{"compound": "La2SbN", "space_group": "P21/m", "method": "DFT-r2SCAN", "calculated density [g cm⁻³]": 6.32, "formation energy ΔEcp relative to the most competing phases [meV per atom]": -41, "cohesive energy Ec [eV per atom]": 5.39}
{"compound": "Mg2Ge3As2Te", "space_group": "P-4m2", "method": "r2SCAN+rVV10", "formation enthalpy [eV per atom]": -0.36}
{"compound": "Co24OsPt23", "space_group": "Cm", "method": "DFT-r2SCAN", "saturation magnetic polarisation Js [T]": 1.05, "modulus of the electron spin polarization P(EF) [%]": 45, "FM stabilisation energy against the most favourable competing order [meV per magnetic atom]": 14}
{"compound": "BeIr2O4", "space_group": "Pnma", "method": "DFT-HSE06", "theoretical energy band gap [eV]": 2.91}
{"compound": "(01-18)-oriented BaSr3Te2Se2 surface", "space_group": "R-3m", "method": "DFT-r2SCAN", "IP [eV]": 4.48}
{"compound": "LaInTeO6", "space_group": "P-31c", "system": "O vacancy", "method": "the study of a defect in HSE06 (with r2SCAN's lattice and size correction)", "donor level below the CBM (HSE06) [eV]": 2.55, "HSE06-calculated depth of the deepest anion vacancy defect level, measured from the nearer of the VBM and CBM [eV]": 2.27}
{"compound": "Mg23RuW8O48", "space_group": "P1", "method": "r2SCANh", "V/N [Å^3/atom]": 10.1}
{"compound": "KLaMgTeO6", "space_group": "I-4", "method": "DFT-r2SCAN", "theoretical minimum direct band gap [eV]": 3.44}
{"compound": "(001)-oriented K4ZnSe3 surface", "space_group": "P21/m", "method": "r2SCAN+rVV10", "IP [eV]": 3.28}
{"compound": "(12-32)-oriented LiNi2Ge2 surface", "space_group": "P-3m1", "system": "nonmagnetic calculation", "method": "DFT-r2SCAN", "work function [eV]": 4.06}
{"compound": "Ga2O3", "space_group": "P-3", "system": "nonmagnetic calculation", "method": "r2SCAN+rVV10", "theoretical minimum direct band gap [eV]": 3.23, "lab value": "Ga2O3 (β, C2/m): smallest direct gap = 4.9 eV (ARPES)"}
{"compound": "K15N16O16ClF32", "space_group": "P1", "method": "r2SCANh", "theoretical energy band gap [eV]": 3.16}
{"compound": "Fe3Se4", "space_group": "Fd-3m", "method": "DFT-r2SCAN", "calculated density [g cm⁻³]": 5.67, "formation energy ΔEcp relative to the most competing phases [meV per atom]": 58, "cohesive energy Ec [eV per atom]": 3.80, "DOS at EF [per eV per atom]": 0.79, "lab value": "Fe3Se4 (monoclinic, pseudo NiAs type, C2/m): density = 6.52 g/cm³ (powder, 293 K, X-ray density from cell, neutron diffraction)"}
{"compound": "SmAl4C3N", "space_group": "C2/m", "method": "DFT-r2SCAN", "calculated density [g cm⁻³]": 4.64, "formation energy ΔEcp relative to the most competing phases [meV per atom]": 34}
{"compound": "LiIrIn2", "space_group": "Fm-3m", "system": "(331) surface", "method": "r2SCAN+rVV10", "work function [eV]": 3.85}
{"compound": "Ag11Sb", "space_group": "C2/m", "system": "(001) surface, sites: 1", "method": "RPA, on RPBE's structures", "S adsorption energy (RPA) [eV]": 0.19}
{"compound": "Rb3Y18Sn4Se17", "space_group": "Cm", "method": "DFT-r2SCAN", "surface energy of the most stable facet and termination [J m⁻²]": 0.65, "Φ (lowest-energy face, lowest-energy termination) [eV]": 3.26}
{"compound": "Li4Ba3Si2N6", "space_group": "C2/m", "method": "r2SCAN+rVV10", "magnetic moment [μ_B/atom]": 0.00}
{"compound": "ScInS3", "space_group": "P3m1", "method": "r2SCAN+rVV10", "calculated density [g cm⁻³]": 3.63, "formation energy ΔEcp relative to the most competing phases [meV per atom]": 52, "cohesive energy Ec [eV per atom]": 4.66}
{"compound": "MgZrF6", "space_group": "R-3", "method": "DFT-r2SCAN", "magnetic moment [μ_B/atom]": 0.00}
{"compound": "Rh3IrIn4", "space_group": "Im-3m", "method": "r2SCAN+rVV10", "theoretical energy band gap [eV]": 0.00}
{"compound": "Zr4NbHgCdTlB8", "space_group": "P3m1", "method": "DFT-PBEsol", "calculated density [g cm⁻³]": 8.50, "formation energy ΔEcp relative to the most competing phases [meV per atom]": 58, "DOS at EF [per eV per atom]": 0.28}
{"compound": "(301)-oriented Ta3B2 surface", "space_group": "P4/mbm", "method": "DFT-r2SCAN", "work function [eV]": 4.18}
{"compound": "(201)-oriented Li4CuGaSe4 surface", "space_group": "P21/m", "method": "DFT-r2SCAN", "E_surf [J m⁻²]": 0.35}